DFT results

Within GFN1-xTB (tight binding), monoclinic GaAl6NAs6 (space group Cm) is found to have a bulk modulus B of 66 GPa.
trigonal Rb4GaVF12 (space group P-3m1) was studied in GGA-PBEsol, where its bulk modulus B equals 14 GPa.
rhombohedral YAlS3 (space group R32) was studied in MACE-MPA-0+D3(BJ) (machine-learned potential), where its bulk modulus B equals 89 GPa.
tetragonal Ga2AlP3 (space group I-4m2) (in the Ga2AlAs3 lattice) was studied in SevenNet-l3i5 (machine-learned potential), where its bulk modulus B equals 40 GPa.
rhombohedral ZrNb2Mo3Co7 (space group R3m) was studied in SevenNet-l3i5 (machine-learned potential), where its bulk modulus B equals 227 GPa.
Within MACE-MPA-0 (machine-learned potential), rhombohedral CsLiBi2O6 (space group R3) is found to have a bulk modulus B of 44 GPa.
As measured, TiO2 (P42/mnm) has a bulk modulus of 217.1 GPa (rutile, isotropic polycrystalline average). rutile titania (space group P42/mnm) was studied in CHGNet 0.3.0 (machine-learned potential), where its bulk modulus B equals 196 GPa.
trigonal ordered In0.25Ga0.75Se (space group P3m1) was studied in rVV10, where its bulk modulus B equals 30 GPa.